First-principles data

CdZn2S3 (P31m) by r²SCAN+D3(BJ)-ATM => volume 21.2 Å³/atom
Sc5Ru4In (P4/mmm) by r²SCAN+rVV10 => volume 17.3 Å³/atom
BaHfP2 (C2/m) by vdW-DF3-opt1 => volume 23.9 Å³/atom
La2Ni2In (P4/mbm) by PBEsol => volume 21.5 Å³/atom
HfTa (Pm-3m) by SevenNet-0 (machine-learned potential) => volume 20.1 Å³/atom
Ta6Nb (R-3) by PBEsol => volume 17.7 Å³/atom
VGeO4 (I41md) by r2SCAN => volume 9.5 Å³/atom
CsRbSr2Sb2 (P4mm) by PET-OMAD-S (machine-learned potential) => volume 45.2 Å³/atom
Cs2Hg3Sn2S8 (P-1) by PBEsol => volume 29.0 Å³/atom
SrPb2C3O9 (C2) by r2SCAN => volume 14.3 Å³/atom
Hf2Ti2CrN4 (Cm) by PBEsol => volume 10.9 Å³/atom
AgCd2GaTe4 (Pm) by PET-MAD-S 1.6 (machine-learned potential) => volume 33.3 Å³/atom
SrMgZnSb2O8 (P3) by MACE-MPA-0 (machine-learned potential) => volume 17.9 Å³/atom
IrCu6 (P-1) by MACE-MPA-0 (machine-learned potential) => volume 12.4 Å³/atom
CdHgS2 (R-3m) by r²SCAN+D3(BJ) => volume 26.0 Å³/atom
B2AsP (P-4m2) by PBEsol => volume 12.6 Å³/atom
Ge2Si3 (C2/c) by MACE-MPA-0 (machine-learned potential) => volume 21.4 Å³/atom
Ga2AlP2Sb (Cm) by MACE-MPA-0+D3(BJ) (machine-learned potential) => volume 22.7 Å³/atom
Cu4Ni (I4/m) by r²SCAN+rVV10 => volume 11.0 Å³/atom
Ti5Mo (P-1) by PBEsol => volume 16.2 Å³/atom
Cu4SnPb7 (P-43m) by PET-OMat-S (machine-learned potential) => volume 25.5 Å³/atom
Fe4CoNiSn6 (Immm) by PET-OMat-S (machine-learned potential) => volume 17.7 Å³/atom
MgZn2InGaO6 (Pm) by r²SCAN+D4 => volume 11.8 Å³/atom
HfZrAl (P63/mmc) by r2SCAN => volume 20.1 Å³/atom